Within vdW-DF-cx, MgAu4CuAl2 (R-3m) is found to have a density of states N(E) averaged over approximately E_F ± 0.2 eV of 0.266 states/eV per atom.

Within HSE06 hybrid DFT, a (110) film of K2NaZnF6 (about 9 Å thick) is found to have a density of states N(E) averaged over approximately E_F ± 0.2 eV of 0.573 states/eV per atom.

The (10-10) facet of HfZr2 (P6/mmm) (17.1 Å thick) was studied in DFT (PBEsol), where its density of states N(E) averaged over approximately E_F ± 0.2 eV equals 1.034 states/eV per atom.

Within TM, the (010) facet of Ni5Al (Pmmn) (11.1 Å thick) is found to have a density of states N(E) averaged over approximately E_F ± 0.2 eV of 1.066 states/eV per atom, a spin polarization around the Fermi energy of -54.52 % and a max. atomic spin moment m_s of 0.475 Bohr magnetons.